DFT results

Compound; Space group; Functional; Formation enthalpy [eV/atom]
lithium iridium hydride (LiIr2H6); Fm-3m; DFT (r2SCAN); -0.05
Ni2Co3V3B9N9Cl16; P3m1; r2SCAN+rVV10; -1.34
osmium monoboride (OsB); I41md; DFT (r2SCAN); -0.18
YSn2TaN4; I-42m; r2SCAN+rVV10; -0.62
strontium cobalt palladium phosphide (SrCoPdP2); C2/m; DFT (r2SCAN); -0.72
indium aluminum nitride (InAlN2); Pca21; DFT (r2SCAN); -0.84
barium silver oxide (BaAgO2); P4/mmm; hybrid DFT (HSE06); -1.36
NbWS5; Pm; r2SCAN+rVV10; -0.91